Simulation summary

Formula, Symmetry, System, Theory, Remark, Result
quartz-type germanium(IV) oxide, -, Mg replacing Ge, hybrid DFT (HSE06), -, FWHM at 300 K of the luminescence from electron capture by a centre of charge -1 0.74 eV
otherwise bare GaN(10-10), -, "reaction N2H4(g) + H* → N2H3* + H2(g) (exchange with a surface group; the molecule's H atom bonds to the surface group's H atom, and the rest of the molecule stays on the surface) at a surface Ga atom, lateral cell area of 1.32 nm²", transition-state theory on RPBE//r2SCAN+rVV10, not checked against measurements; the barrier may be largely the molecule's release from another site, "log10 of the rate in s⁻¹ per unoccupied site for gas-phase reactant at 1 Torr crossing the barrier at 700 °C -2.7; log10 of the rate in s⁻¹ per unoccupied site for gas-phase reactant at 1 Torr crossing the barrier at 900 °C -1.9; log10 of the rate in s⁻¹ per unoccupied site for gas-phase reactant at 1 Torr crossing the barrier at 1100 °C -1.4; log10[k(700 °C)/s⁻¹], starting from the adsorbed state 3.6; log10[k(900 °C)/s⁻¹], starting from the adsorbed state 5.3; log10[k(1100 °C)/s⁻¹], starting from the adsorbed state 6.5"
amorphous oxide of In and Ga in the atomic ratio 3:1, -, "O atom (bonded to 4 In; 3.29 Å from the defect) at interstitial H (charge +1; as a hydroxyl; nearest metals In at 2.5 Å, In at 2.6 Å, In at 2.8 Å, In at 2.9 Å and In at 2.9 Å)", DFT (r2SCAN), "not checked against measurements; a learned potential made the glass; without the cell's charged background, about 0.2 eV higher per unit of positive charge; with the core hole its sign may differ", "O 1s binding energy shift in the initial-state approximation, relative to the O mean in the pristine film 0.02 eV; change in the atom's initial-state O 1s binding energy on introducing the defect 0.10 eV"
HfZrO4, Cmmm, Zn on Hf's site, hybrid DFT (HSE06), this charge state isn't settled, "closest zinc–oxygen distance, charge state +1 1.91 Å; off-centre displacement of the Zn atom at charge +1 0.53 Å; closest zinc–oxygen distance, charge state -2 2.10 Å; off-centre displacement of the Zn atom at charge -2 0.01 Å"